Computed values

(0001)-oriented Ga2PSe surface (P-3m1, #164) / r2SCAN+rVV10 / ionization potential (IP): 5.28 eV
(112)-oriented Hf2Si3 surface (Pmmn, #59) / r2SCAN+rVV10 / WF: 4.37 eV